r2SCAN run on InTl3K2Br6 (C2, monoclinic), under biaxial strain of +0.5% in the (001) plane finished: E_strain = 0.089 meV per atom, mean in-plane stress σ∥ (positive = tensile) = 0.078 GPa